Simulation summary

Calculations on As substituting for Se (next to 2 Ti and 1 Zr) in a sheet of HfZrTi2Se8 (1 in 32) with PBEsol yield an energy of substitution of 1.71 eV.
Calculations on the Cd_Al defect in aluminum manganese tungsten oxide (Al2MnWO8) in Cmmm, No. 65 (1 in 4) with r²SCAN (remark: doubtful) yield an energy of substitution of 7.24 eV.
With r²SCAN, we obtain for Sb substituting for V in alpha-V2O5 in Pmmn (1 in 8) (remark: doubtful: it includes the strain energy of another functional's geometry) an energy of substitution of 4.72 eV.
With LDA, we obtain for the Zn_Li defect in rubidium lithium chromium oxide (RbLiCrO4) in P6_3, No. 173 (1 in 6) (remark: doubtful: it includes the strain energy of another functional's geometry) an energy of substitution of 2.40 eV.
With PET-OMat-S (machine-learned potential), we obtain for the Li_Mo defect in Cr3Si-type Mo3Pt (1 in 24) an energy of substitution of 0.62 eV.
With TPSS, we obtain for the Si_Ga defect in GaPSe3Te in P1, No. 1 (1 in 6) (remark: doubtful: it includes the strain energy of another functional's geometry) an energy of substitution of 1.30 eV.
With PET-OMat-S (machine-learned potential), we obtain for the Te_S defect in Be2SSe in P-4m2, No. 115 (1 in 16) an energy of substitution of 1.77 eV.
With SevenNet-0 (machine-learned potential), we obtain for Ti substituting for Sc in Mg9LaSc2 in C2/m (1 in 6) an energy of substitution of 0.89 eV.
Calculations on As substituting for Pd in pyrite-type PdN2 in Pa-3 (1 in 16) with PET-MAD-S 1.6 (machine-learned potential) yield an energy of substitution of 1.42 eV.
With PBEsol, we obtain for the Au_Ag defect (next to 11 Ag and 1 Al) in intermetallic Ag6Al in C2/m, No. 12 (1 in 24) an energy of substitution of -0.23 eV.
Calculations on Bi substituting for Pb (site 3 of 5) in Pb5SnS2Te4 in Pm (1 in 10) with PBEsol yield an energy of substitution of 0.78 eV.
Calculations on the Cd_Ir defect in pyrite-type IrO2 (1 in 16) with r²SCAN yield an energy of substitution of 0.36 eV.
With optB88-vdW, we obtain for Ta substituting for Zr (site 3 of 3) in Zr5Ru6Al in C2/m (1 in 10) (remark: doubtful: it includes the strain energy of another functional's geometry) an energy of substitution of 0.43 eV.
Calculations on the Ge_Sb defect in Na4Ag2PSb in Amm2, No. 38 (1 in 4) with PBEsol yield an energy of substitution of 1.46 eV.
With r2SCAN-L, we obtain for the Pb_Sn defect in intermetallic TaNbSn4 in I4/mcm, No. 140 (1 in 16) (remark: doubtful: it includes the strain energy of another functional's geometry) an energy of substitution of 0.48 eV.
Calculations on Pt substituting for Cu in Au3Cu2 in I4/mmm (1 in 10) with MACE-MPA-0 (machine-learned potential) yield an energy of substitution of 0.12 eV.
Calculations on the Pb_Ga defect in intermetallic CoGaSn in F-43m, No. 216 (1 in 8) with LDA (remark: doubtful: it includes the strain energy of another functional's geometry) yield an energy of substitution of 1.22 eV.
With r²SCAN, we obtain for C substituting for N in Hf4ZnN2S in P-6m2 (1 in 8) (remark: doubtful) an energy of substitution of 0.84 eV.
With PBEsol, we obtain for the Bi_Sc defect in scandium zirconium nitride (Sc4ZrN4) in I4/m, No. 87 (1 in 16) an energy of substitution of 6.33 eV.
Calculations on the Bi_Se defect in WSeTe in Pmmn, No. 59 (1 in 8) with HSE06 (remark: doubtful: it includes the strain energy of another functional's geometry) yield an energy of substitution of 2.48 eV.
With r²SCAN, we obtain for As substituting for Ge (site 2 of 3) in Sn3Si4Ge7 in R3 (1 in 14) (remark: doubtful: the k-mesh, or the interpolation on it, may be too coarse) an energy of substitution of 0.52 eV.
With rVV10, we obtain for Al substituting for Sn (site 1 of 3) in Sn3PtS4Se4 in P3m1 (1 in 9) an energy of substitution of -0.80 eV.
Calculations on the Al_Ga defect in Ga2Se2Te in I4_1md, No. 109 (1 in 12) with r²SCAN yield an energy of substitution of -0.64 eV.
With PBEsol, we obtain for the Br_S defect (4-fold site) in rhodium sulfide (Rh3S8) in R-3, No. 148 (1 in 24) an energy of substitution of 1.12 eV.
Calculations on the Bi_Se defect in B3 BeSe (1 in 27) with r²SCAN yield an energy of substitution of 4.41 eV.
With r2SCAN+D3(BJ)-ATM, we obtain for the I_Te defect (site 1 of 2) in mitrofanovite Pt3Te4 (1 in 16) an energy of substitution of 0.46 eV.
Calculations on O substituting for S in Mg4STe3 in Pmn21 (1 in 4) with r2SCAN+D4 yield an energy of substitution of -1.41 eV.
Calculations on the Mn_Ag defect in hexagonal close-packed Ag (1 in 36) with r²SCAN (remark: doubtful: it includes the strain energy of another functional's geometry) yield an energy of substitution of 0.11 eV.
With HSE06, we obtain for the Fe_Co defect (site 1 of 2) in Ti2IrRhCo2Al2 in P-4m2, No. 115 (1 in 8) (remark: doubtful: it includes the strain energy of another functional's geometry) an energy of substitution of 1.22 eV.
With SevenNet-l3i5 (machine-learned potential), we obtain for the Mn_Cu defect in copper zirconium phosphide (CuZrP2) in P4/nmm, No. 129 (1 in 8) an energy of substitution of -0.72 eV.
With r2SCAN+SOC, we obtain for the Ca_Mg defect (next to 3 Ag, 4 Au, 6 Mg and 1 Rh) in intermetallic Mg4RhAu2Ag in R-3m, No. 166 (1 in 16) (remark: doubtful: it includes the strain energy of another functional's geometry) an energy of substitution of 0.43 eV.
With PBEsol, we obtain for the Se_Si defect in tetragonal SiS2 in I-42d, No. 122 (1 in 8) an energy of substitution of 3.75 eV.